Computed values

At the rev-vdW-DF2 level, an ordered monolayer of the sulfonic acid C12H26O3S (R-SO3H → RSO3* + ½ H2, R = dodecyl) on Cu(111) (clean surface) (4.55 molecules per nm², 1 per cell) (remark: not checked against measurements) shows an energy of reaction per attached molecule starting from the unfunctionalised substrate and the gas (negative if downhill) of -1.91 eV, an energy change per unit area on reaction of the gas with the uncoated surface (negative if energy is released) of -8.7 eV/nm² and a bare-surface work function Φ0 of 5.08 eV.